Computed values

The neutral v_Se defect in monoclinic V3Se4 [C2/m] (4i site at (0.11, 0, 0.45), Se-rich conditions) was studied in r²SCAN, where its ΔEf without atomic relaxation equals 3.56 eV and its change in total magnetic moment equals 1.8 μ_B. A neutral O vacancy in wolframite-type GaTaO4 [P2/c] (site 4g at 0.27 0.39 0.42, O-rich) was studied in r²SCAN, where its ΔEf without atomic relaxation equals 6.25 eV and its change in total magnetic moment equals 0.0 μ_B. Within r²SCAN, the neutral V_Ba defect in tetragonal Ba3SrTi4O12 [I4mm] (2a site (0, 0, 0), Ba-rich conditions) is found to have a ΔEf without atomic relaxation of 10.22 eV and a change in total magnetic moment of 1.9 μ_B. The neutral V_Ge defect in orthorhombic Ti4Cr2Ge5 [Ibam] (Ge-rich chemical potentials, position 8j, (x, y, z) = (0.1, 0.57, 0)) was studied in r²SCAN, where its ΔEf without atomic relaxation equals 2.26 eV and its change in total magnetic moment equals 0.0 μ_B. Within r²SCAN, the neutral V_Sm defect in orthorhombic Sm11Ni4In9 [Cmmm] (4i site at (0, 0.16, 0), Sm-rich conditions) is found to have a ΔEf without atomic relaxation of 2.08 eV and a change in net magnetisation with 4f moments omitted of 0.0 μ_B. The neutral V_O defect in orthorhombic Sr2WO5 [Pnma] (4a site (0, 0, 0), O-rich conditions) was studied in r²SCAN (remark: Another defect let the crystal relax to a form that is 2 meV per atom lower, so the crystal is unstable at 0 K, and these numbers are for the undistorted form), where its ΔEf without atomic relaxation equals 6.10 eV and its change in total magnetic moment equals 0.0 μ_B. A neutral P vacancy in CaCu4P2 [P42/mnm] (P-rich) was studied in r²SCAN, where its ΔEf without atomic relaxation equals 2.48 eV and its change in total magnetic moment equals 0.0 μ_B. Within r2SCAN+rVV10, the neutral V_Se defect in tetragonal ordered ZnTe0.5Se0.5 [I-42d] (Se-rich chemical potentials) is found to have a ΔEf without atomic relaxation of 4.60 eV and a change in total magnetic moment of 0.0 μ_B. The neutral V_Ag defect in monoclinic Ag2Al2SeS3 [C2] (Ag-rich chemical potentials) was studied in r²SCAN, where its ΔEf without atomic relaxation equals 1.42 eV. The neutral V_Al defect in monoclinic AuAl [P2_1/m] (Wyckoff 2e, x = 0.55, y = 0.25, z = 0.32, aluminum-rich growth conditions) was studied in r²SCAN, where its ΔEf without atomic relaxation equals 1.28 eV. A neutral Ag vacancy in Cs2AgAuCl6 [I4/mmm] (Ag-rich) was studied in r2SCAN+rVV10, where its ΔEf without atomic relaxation equals 1.83 eV. The neutral V_Ag defect in cubic Ag4(SO4)Te [P2_13] (Wyckoff position 12b (0.03, 0.1, 0.29), in the Ag-rich limit) was studied in r²SCAN, where its ΔEf without atomic relaxation equals 1.31 eV and its change in total magnetic moment equals 0.9 μ_B. A neutral Pd vacancy in NiPd2Pt2 [I4/mmm] (Pd-rich) was studied in r²SCAN, where its ΔEf without atomic relaxation equals 1.40 eV and its change in total magnetic moment equals -0.2 μ_B. Within r²SCAN, the neutral V_Sc defect in tetragonal ScAg4 [I4/m] (Sc-rich chemical potentials) is found to have a ΔEf without atomic relaxation of 2.28 eV and a change in total magnetic moment of 0.0 μ_B. The neutral V_Ir defect in 6H-SrIrO3 [C2/c] (Wyckoff site 8f, x = 0.02, y = 0.34, z = 0.15, Ir-rich chemical potential) was studied in r²SCAN, where its ΔEf without atomic relaxation equals 3.93 eV and its change in total magnetic moment equals 3.5 μ_B. The neutral V_La defect in cubic LaFe4P12 [Im-3] (La-rich chemical potentials) was studied in r²SCAN, where its ΔEf without atomic relaxation equals 5.89 eV.